## Al1 P1 S2 Se2 (P-4, no. 81), neutral aluminum on the phosphorus site, 24-atom cell, chemical potentials of the pure elements
PBE+D3 results
remark: doubtful: it includes the strain energy of another functional's geometry
ΔE$_{f}$: 0.11 eV

## Cd4 S1 Se3 (Pm-3m, no. 221), neutral selenium vacancy, 32-atom cell, chemical potentials of the pure elements
DFT-PBE results
ΔE$_{f}$: 1.42 eV